formula	method	remark	reaction energy (each species adsorbed separately) [eV]
c-[C(CH(CH2)(CH3))CHCC(CH3)(O)CHCH]* + O* → c-[C(CH(CH2)2)CHCC(CH3)(O)CHCH]* + OH* on Ru(10-15)	optB88-vdW//rev-vdW-DF2	not checked against measurements	0.47